First-principles data

Tetrakis(ethylmethylamido)hafnium adsorbed on chlorine-functionalized SiO₂(101) in the α-cristobalite phase with 4.9 Cl per nm² (cell footprint 1.63 nm²) was studied in r²SCAN+rVV10, where its nearest-neighbour distance from the molecule's Hf to surface Cl equals 3.87 Å and its net Bader charge of the adsorbed molecule equals 0.02 e.